Simulation summary

RaOs2O6 [P-31m]; HSE06 hybrid DFT; theoretical energy band gap 2.1 eV
Mg2CrBi [P-3m1]; r2SCAN+rVV10; E_f -0.1 eV atom⁻¹
YMgIr2CuZn [Cm, No. 8]; r2SCAN meta-GGA; E_f -0.5 eV atom⁻¹
Pt3Zn5Sn2 [P63/mmc]; r2SCAN meta-GGA; calculated density 11.20 g/cm^3; decomposition energy (negative if stable) 183 meV/atom; cohesive energy (E_coh) 3.39 eV atom⁻¹; total density of states (TDOS) at EF 0.29 per eV per atom